First-principles data

AuIrB (space group #70) was studied in DFT-r2SCAN, where its average volume per atom equals 13 Å3/atom.
SrFeF5 (space group P21/c) was studied in r2SCAN+U, where its average volume per atom equals 16 Å3/atom.
Within DFT-r2SCAN, Zn3Y2Ge (space group #69) is found to have an average volume per atom of 20 Å3/atom.
Within r2SCAN+rVV10, MoKRbSe4 (space group #11) is found to have an average volume per atom of 32 Å3/atom.